Simulation summary

[r²SCAN] amorphous InGaZnO4 (a-InGaZnO4), O atom (bonded to 1 In and 3 Zn; 3.23 Å from the defect) at an O vacancy holding one H (charge -1; as H on metal; the missing O was bonded to 1 In and 2 Ga; nearest metals Ga at 1.5 Å, Zn at 1.6 Å, Zn at 2.3 Å, Ga at 2.5 Å and Ga at 3.0 Å) (remark: such values missed their lab check; a learned potential made the glass; metals trap two of the electrons, and in HSE06 such forms are almost never as stable as charge +1): ¹⁷O quadrupolar coupling constant C_Q = -1.75 MHz, quadrupolar asymmetry parameter η_Q = 0.65